Within HSE06, Ni_Si in sinoite (disilicon dinitride oxide) (charge +1, spin 5/2, about C1 symmetry, nucleus: N with 2 Si at 1.75 Å and 1 Ni at 1.89 Å, 1.89 Å from the atom with the most spin, mean of 2 alike) is found to have an isotropic ¹⁴N hyperfine coupling a of 12.4 MHz, an axial ¹⁴N hyperfine coupling b (A∥ = a + 2b) of 5.73 MHz, a quadrupole coupling eQVzz/h of ¹⁴N of 3.31 MHz, a field-gradient asymmetry η of 0.17, a net spin on the atom (in its Voronoi cell) of 0.787 electrons and a net s spin on the atom (in its PAW sphere) of 0.030 electrons.

interstitial H in amorphous In2O3 (in cells of 150 atoms) (150-atom sample no. 6) was studied in r2SCAN (remark: a learned potential made the glass; not checked against measurements), where its mean energy over all O sites, relative to the most stable form found (charge +1) equals 0.99 eV and its standard deviation of the energy over all O sites (charge +1) equals 0.38 eV.